DFT results

## C$_{2}$NbTa (P4/mmm)
GGA-PBEsol results
average DOS within approximately ±0.2 eV of the Fermi level: 0.329 states/eV per atom
Fermi velocity averaged over the Fermi surface: 8.654 10⁵ m/s